DFT results

Formula	Space group	Functional	Remark	Enthalpy of mixing ΔH<sub>mix</sub> from the Cm end members In<sub>4</sub>P<sub>2</sub>AsSb and In<sub>4</sub>P<sub>2</sub>AsBi [meV per atom]
As<sub>3</sub>BiIn<sub>12</sub>P<sub>6</sub>Sb<sub>2</sub>	P1	DFT-r2SCAN	doubtful: it includes the strain energy of another functional's geometry	0.349